GGA-PBE run on TiTaSi4 (F222, no. 22), (110) surface plane, d_slab = 6.3 Å finished: surface energy γ = 2.41 J/m2
GGA-PBE run on IrO2 (P42/mnm), (100) surface, 9.0 Å film finished: surface energy γ = 2.05 J/m2
GGA-PBE run on CaZrNP (R3m, no. 160), (11-20) surface plane, d_slab = 3.5 Å finished: surface energy γ = 0.71 J/m2
r²SCAN run on AuGa (Pnma), (100) surface, 15.5 Å film (remark: doubtful: it includes the strain energy of another functional's geometry) finished: surface energy γ = 0.96 J/m2
PBEsol+D3 run on BaS2 (Cmmm, no. 65), (100) surface plane, d_slab = 10.8 Å (remark: doubtful: it includes the strain energy of another functional's geometry) finished: surface energy γ = 1.00 J/m2
r2SCAN+D3(BJ)-ATM run on 2H-GaCuO2, (10-10) surface plane, d_slab = 7.9 Å finished: surface energy γ = 1.05 J/m2
r²SCAN run on HfW (Pm-3m, no. 221), (110) surface plane, d_slab = 7.0 Å (remark: doubtful: it includes the strain energy of another functional's geometry) finished: surface energy γ = 2.32 J/m2
PW91 run on B2 ScRu (Pm-3m, no. 221), (110) surface plane, d_slab = 4.5 Å (remark: doubtful: it includes the strain energy of another functional's geometry) finished: surface energy γ = 1.82 J/m2
PBE+D3(BJ) run on wurtzite InAs (P6_3mc, no. 186), (10-10) surface plane, d_slab = 7.4 Å (remark: doubtful: it includes the strain energy of another functional's geometry) finished: surface energy γ = 0.57 J/m2; vs experiment: InAs (F-43m): surface energy = 0.43 J/m² (single crystal, (110) face, indentation)
PET-MAD-S 1.6 (machine-learned potential) run on Hg2MgS2Se (I-4m2), (100) surface, 8.4 Å film finished: surface energy γ = 0.34 J/m2
r²SCAN run on MoSi2-type Hf2Cu (I4/mmm), (001) surface, 5.6 Å film (remark: doubtful: it includes the strain energy of another functional's geometry) finished: surface energy γ = 2.69 J/m2
GGA-PBE run on Pt2GeSi (P4mm, no. 99), (110) surface plane, d_slab = 4.9 Å (remark: doubtful: it includes the strain energy of another functional's geometry) finished: surface energy γ = 0.50 J/m2